First-principles data

* tetragonal Ti4PdCu (P4/mmm): r²SCAN bulk modulus 143 GPa
* monoclinic Fe4AlGe (C2/m): r²SCAN bulk modulus 152 GPa